Computed values

PBEsol gives substitutional silicon in α-gallium (1 in 32) a mean distance from the doped site to its 7 nearest neighbours of 2.649 Å and a change in volume per atom of -0.258 %.